First-principles data

TbMgSn (I4/mmm) / r²SCAN / DOS(EF) (with SOC): 0.34 per eV per atom
La₆Bi₂ON (Fm3̄m) / r2SCAN+rVV10 / DOS(EF) (with SOC): 0.89 per eV per atom
La3Sc7Ir4 (C2/m) / r²SCAN / DOS(EF) (with SOC): 0.93 per eV per atom / cohesion energy calculated with SO coupling: 5.28 eV atom⁻¹
CaAuZn (Imm2) / r²SCAN / DOS(EF) (with SOC): 0.49 per eV per atom
Ti₂AuAl₃ (R3̄m) / r²SCAN / DOS(EF) (with SOC): 0.65 per eV per atom
Hf₁₂TiN₇ (R3̄) / r²SCAN / DOS(EF) (with SOC): 0.58 per eV per atom / cohesion energy calculated with SO coupling: 6.84 eV atom⁻¹
SrLaAu₂Ge₂ (Imm2) / r²SCAN / DOS(EF) (with SOC): 0.54 per eV per atom
La₆NiPt₂ (P2₁/c) / r²SCAN / DOS(EF) (with SOC): 0.92 per eV per atom / cohesion energy calculated with SO coupling: 4.86 eV atom⁻¹